Al2AsGaIn3N3P2 in P1, triclinic by r2SCAN => mean distance from In to its nearest neighbour 2.268 Å
As3In5NSb in Cm, monoclinic by r2SCAN => mean distance from In to its nearest neighbour 2.393 Å